Simulation summary

the gas-phase dissociative ionization e⁻ + SnCl(NMe2) → SnCl⁺ + NMe2 + 2 e⁻ by r²SCAN-D4//ωB97X-D3(BJ) (remark: not checked against measurements) → thermochemical threshold at 0 K 9.87 eV
e + TaI5 → I + TaI4+ + 2e (dissociative ionization, gas phase) by r²SCAN-D4//ωB97X-D3(BJ) (remark: not checked against measurements) → thermochemical threshold at 0 K 8.53 eV
dipolar dissociation (DD) channel e⁻ + TaCl4I → I⁻ + [TaCl4]⁺ + e⁻ (gas phase) by PBE0-D3(BJ)//ωB97X-D3(BJ) (remark: not checked against measurements) → thermochemical threshold at 0 K 6.38 eV
appearance of F⁺ from gaseous OsO3F2 under electron impact (co-products: OsO3F + 2 e⁻) by PBE0-D3(BJ)//ωB97X-D3(BJ) (remark: not checked against measurements) → thermochemical threshold at 0 K 20.36 eV
gas-phase ion-pair formation e⁻ + Zr(NMe2)3 → Zr(NMe2)2⁺ + NMe2⁻ + e⁻ by PBE0-D3(BJ)//ωB97X-D3(BJ) (remark: not checked against measurements) → thermochemical threshold at 0 K 8.80 eV
gas-phase dissociative electron attachment e⁻ + Ti(OMe) → Ti + OCH3⁻ by B2GP-PLYP-D3(BJ)//ωB97X-D3(BJ) (remark: not checked against measurements; a ground state's spin is unsure) → thermochemical threshold at 0 K 2.35 eV
the gas-phase dissociative electron attachment e⁻ + ZrClI → ZrCl + I⁻ by ωB97M-V//ωB97X-D3(BJ) (remark: not checked against measurements; a ground state's spin is unsure) → thermochemical threshold at 0 K 0.89 eV
dipolar dissociation (DD) channel e⁻ + TiH2F → H⁻ + [TiHF]⁺ + e⁻ (gas phase) by PBE0-D3(BJ)//ωB97X-D3(BJ) (remark: not checked against measurements) → thermochemical threshold at 0 K 9.62 eV
process e⁻ + HfCl2(OH)2 → HfCl2(OH)⁻ + OH (DEA, gas phase) by r²SCAN-D4//ωB97X-D3(BJ) (remark: not checked against measurements) → thermochemical threshold at 0 K 4.74 eV
e + VOBr → O + VBr+ + 2e (dissociative ionization, gas phase) by r²SCAN-D4//ωB97X-D3(BJ) (remark: not checked against measurements; an electronic state is unsure) → thermochemical threshold at 0 K 13.87 eV
dissociative electron ionisation of isolated Bi(SiH3) (products: Bi, SiH3⁺, 2 e⁻) by ωB97M-V//ωB97X-D3(BJ) (remark: not checked against measurements) → thermochemical threshold at 0 K 10.04 eV
the gas-phase dissociative electron attachment e⁻ + ZrCl3(NHtBu) → ZrCl3⁻ + NHtBu by r²SCAN-D4//ωB97X-D3(BJ) (remark: not checked against measurements; a ground state's spin is unsure) → thermochemical threshold at 0 K 2.72 eV
electron-attachment-induced cleavage of vapor-phase C2F into neutral CF and the atomic carbon anion, parent molecule: fluoroethynyl radical by r²SCAN-D4//ωB97X-D3(BJ) (remark: not checked against measurements) → thermochemical threshold at 0 K 3.94 eV
gas-phase ion-pair formation e⁻ + ZnMe(OEt) → Zn(OEt)⁻ + CH3⁺ + e⁻ by ωB97M-V//ωB97X-D3(BJ) (remark: not checked against measurements) → thermochemical threshold at 0 K 11.27 eV
e + CF3CF2CHF2 → F + CHF2CFCF3+ + 2e (dissociative ionization, gas phase), parent molecule: 1,1,1,2,2,3,3-heptafluoropropane by B2GP-PLYP-D3(BJ)//ωB97X-D3(BJ) (remark: this method's mean absolute error is over its lab check's limit) → thermochemical threshold at 0 K 14.64 eV
gas-phase dissociative ionization e⁻ + HfCl3(NHMe) → HfCl3 + NHMe⁺ (rearranged) + 2 e⁻ by CCSD(T)//ωB97X-D3(BJ) (remark: not checked against measurements) → thermochemical threshold at 0 K 10.39 eV
gas-phase dissociative electron attachment e⁻ + MnMe(CO)4 → Mn(CO)4⁻ + CH3 by r²SCAN-D4//ωB97X-D3(BJ) (remark: not checked against measurements) → thermochemical threshold at 0 K -0.46 eV
gas-phase ion-pair formation e⁻ + AlH(SiMe3) → AlH⁻ + SiMe3⁺ + e⁻ by PBE0-D3(BJ)//ωB97X-D3(BJ) (remark: not checked against measurements) → thermochemical threshold at 0 K 7.55 eV
gas-phase dissociative ionization e⁻ + Pt(cod) → Pt + cod⁺ + 2 e⁻, cod: 1,5-cyclooctadiene by PBE0-D3(BJ)//ωB97X-D3(BJ) (remark: not checked against measurements; a ground state's spin is unsure) → thermochemical threshold at 0 K 10.86 eV
gas-phase dissociative ionization e⁻ + Nb(NEt2)2 → Nb(NEt2) + NEt2⁺ (rearranged) + 2 e⁻ by ωB97M-V//ωB97X-D3(BJ) (remark: not checked against measurements) → thermochemical threshold at 0 K 8.76 eV
the gas-phase dissociative electron attachment e⁻ + Rh(C5Me5)(CO) → Rh(CO) + C5Me5⁻ by r²SCAN-D4//ωB97X-D3(BJ) (remark: not checked against measurements; a ground state's spin is unsure) → thermochemical threshold at 0 K 1.83 eV
Ti⁺ + SH + 2e⁻ product channel in the electron ionization of gas-phase Ti(SH) by ωB97M-V//ωB97X-D3(BJ) (remark: not checked against measurements; unsure, as CCSD(T) disagrees) → thermochemical threshold at 0 K 9.68 eV
gas-phase ion-pair formation e⁻ + NHiPr → (CH3)2CNH⁺ + H⁻ + e⁻, parent molecule: isopropylaminyl radical by B2GP-PLYP-D3(BJ)//ωB97X-D3(BJ) (remark: not checked against measurements) → thermochemical threshold at 0 K 9.45 eV
gas-phase dissociative electron attachment e⁻ + AgMe → Ag + CH3⁻ by PBE0-D3(BJ)//ωB97X-D3(BJ) (remark: not checked against measurements) → thermochemical threshold at 0 K 1.80 eV
gas-phase ion-pair formation e⁻ + ZrCl(OMe)2 → ZrCl(OMe)⁺ + OCH3⁻ + e⁻ by CCSD(T)//ωB97X-D3(BJ) (remark: not checked against measurements) → thermochemical threshold at 0 K 10.27 eV
gas-phase dissociative electron attachment e⁻ + Si(O)MeCl → SiMeCl⁻ + O by r²SCAN-D4//ωB97X-D3(BJ) (remark: not checked against measurements) → thermochemical threshold at 0 K 5.28 eV
the gas-phase dissociative ionization e⁻ + Et2S → CH3CH2SCH2⁺ + CH3 + 2 e⁻, parent molecule: diethyl sulfide by ωB97M-V//ωB97X-D3(BJ) (remark: not checked against measurements) → thermochemical threshold at 0 K 10.26 eV
Ti⁻ + S channel of DEA to gaseous TiS by B2GP-PLYP-D3(BJ)//ωB97X-D3(BJ) (remark: not checked against measurements) → thermochemical threshold at 0 K 4.63 eV
appearance of Cl⁺ from gaseous MoCl(OH) under electron impact (co-products: Mo(OH) + 2 e⁻) by PBE0-D3(BJ)//ωB97X-D3(BJ) (remark: not checked against measurements) → thermochemical threshold at 0 K 17.18 eV
e + SbCl3(NH3) → Cl + SbCl2(NH3)+ + 2e (dissociative ionization, gas phase) by PBE0-D3(BJ)//ωB97X-D3(BJ) (remark: not checked against measurements) → thermochemical threshold at 0 K 9.95 eV
gas-phase dissociative ionization e⁻ + Se(NHMe)2 → Se(NHMe) + NHMe⁺ (rearranged) + 2 e⁻ by CCSD(T)//ωB97X-D3(BJ) (remark: not checked against measurements) → thermochemical threshold at 0 K 8.13 eV
gas-phase dissociative ionization e⁻ + ZrCpMe2 → ZrMe2⁺ + Cp + 2 e⁻ by r²SCAN-D4//ωB97X-D3(BJ) (remark: not checked against measurements) → thermochemical threshold at 0 K 10.51 eV